BaCu3O4 (Cmmm) was studied in r2SCAN+D3(BJ), where its density of states within about 0.2 eV of the Fermi energy equals 0.376 states/eV per atom.
TaSnS4 (P-6m2, #187) was studied in PBE+D3(BJ), where its formation energy from the elements equals -0.69 eV per atom.